First-principles data

BaPdCd (space group P6$_3$/mmc, hexagonal) by linear response in PBEsol => λ 0.31
Lu2O2Te (space group I4/mmm) by r²SCAN => ε$_s$ 26.9
La$_2$YbNi$_2$ (space group Cmmm, orthorhombic) by r²SCAN => E$_f$ -0.22 eV per atom
Na$_3$Be$_2$(N$_3$)N$_2$ (space group Aea2, orthorhombic) by r²SCAN => magnetization M 0.00 μB/atom
KI$_5$O$_{13}$ (space group C2, monoclinic) by PBEsol => magnetization M 0.00 μB/atom
CuFeS2 (space group P-4m2) by r2SCAN+rVV10 => density 4.29 g/cm³, energy of cohesion 4.33 eV per atom [experiment: CuFeS2 (tetragonal, I-42d): density 4.2 g/cm³ (298 K)]
α-AgVO$_3$ (space group C2/c, monoclinic) by r²SCAN => density 4.76 g/cm³, ΔE vs. competing phases 5 meV atom⁻¹, energy of cohesion 5.06 eV per atom [experiment: AgVO3 (orthorhombic): density 5200 kg/m³, or 5.2 g/cm³]
PbGaI$_5$ (space group P4/n, tetragonal) by r2SCAN+rVV10 => average electron effective mass 0.71 mₑ
MgCoH$_2$ (space group P4/mmm, tetragonal) by r²SCAN => mean atomic volume 8.3 Å³/atom
Y4AsS3 (space group I4/mmm) by PBEsol with the coupling to phonons => γ 10.78 mJ/(mol K²)
NaBaP (space group P-62m) by r²SCAN => maximum zone-center phonon frequency without the nonanalytic correction 212 cm^-1, position of the strongest IR band 161 cm^-1, strength of the most intense infrared absorption line normalised to the summed strength of all lines 43 %, I$_{IR}$ of the most intense line 575 km/mol per formula unit, summed intensity of all IR-active modes per unit volume 15.79 km/mol per Å³
LiBeBO3 (space group P-1) by r²SCAN => ε$_s$ 5.8